DFT results

Formula	Space group	System	Functional	Result
Sc2TaWC4	R-3m	-	isotropic Eliashberg theory in PBEsol	superconducting temperature by isotropic Eliashberg theory 8.5 K
NaCaLaF6	P3	temperature: 300	Boltzmann equation in r²SCAN	mean lattice thermal conductivity in r2SCAN at 300 K 2.3 W/(m K)
Ca2SnS4	Ama2	-	r²SCAN+rVV10	energy of formation -1.56 eV per atom
β-SnS	Cmcm	-	derived from perturbation theory for the dielectric response (r²SCAN)	largest principal refractive index 4.51; mean Born charge of Sn 4.50 e
LiMoO3	Pnma	wavelength: 633, thickness: 10	PBEsol	redness a* 33; yellowness b* -24; chroma C* 41; share of sunlight that a flat surface absorbs 48 %; transmittance of daylight through a film 10 nm thick 94 %; width of the hyperbolic range of photon energy 0.00 eV
CsSiPTe	C2	-	r²SCAN+rVV10	energy of formation -0.56 eV per atom
RhCu7Be8	Pm-3m	-	r2SCAN	net moment 0.00 μB per atom
LaLu5Pd4	P4/mmm	-	r2SCAN	net moment 0.00 μB per atom